Calculated properties

Q: What does DFT (r2SCAN) give for MgMoN2 (P63/mmc)?
A: The frequency of the most intense Raman mode above 50 cm⁻¹ is 575 cm^-1, the Raman efficiency of the most intense line above 50 cm⁻¹ is 4410.4 10⁻⁹ per cm and steradian, the total Raman scattering efficiency above 50 cm⁻¹ (excluding LO modes) is 5103.9 10⁻⁹ per cm and steradian, the fraction of the total integrated Raman intensity in the strongest peak is 86 % and the highest zone-centre vibrational wavenumber excluding the longitudinal-optical (LO) shift is 793 cm^-1.